Calculations on Au2 Co1 In1 Sn1 (No. 156) with SevenNet-l3i5 (machine-learned potential) yield a formation energy of 0.14 eV/atom.

Calculations on W$_{3}$C (tritungsten carbide) (No. 62) with PET-OMat-S (machine-learned potential) yield a formation energy of 0.17 eV/atom.

Calculations on B1 In5 N6 (No. 25) with DFT-PBE yield a formation energy of 0.15 eV/atom.

Calculations on Ag1 Li1 O1 (No. 67) with SevenNet-0 (machine-learned potential) yield a formation energy of -0.88 eV/atom.

With PET-MAD-S 1.6 (machine-learned potential), we obtain for Pb1 Si1 Sn2 (No. 156) a formation energy of 0.22 eV/atom.

In the lab, CsN3 (I4/mcm) shows a formation enthalpy of -9.92 kJ/mol. With DFT (LDA), we obtain for CsN$_{3}$ (caesium azide) (No. 123) (remark: doubtful: it includes the strain energy of another functional's geometry) a formation energy of -0.41 eV/atom.

With DFT-PBE, we obtain for Gd1 La1 O2 S1 (No. 156) a formation energy of -3.16 eV/atom.

In the lab, Ni2Ge (Pnma) shows a formation enthalpy of -26.3 kcal/mol (298 K). With PET-OMat-S (machine-learned potential), we obtain for Ni$_{2}$Ge (dinickel germanide) (No. 62) a formation energy of -0.30 eV/atom.